Li4Y3SbF16 (P-4); r²SCAN; magnetization M: 0.0 μ_B/atom
Rb2SrBeH6 (P1); r²SCAN; formation energy from the elements: -0.4 eV per atom
ordered AgGa0.5Al0.5S2 (I-4, #82); HSE06; calculated VBM–CBM gap: 2.7 eV
Ti3Cr3GaGe2 (P-62m, #189); r²SCAN; formation energy from the elements: -0.4 eV per atom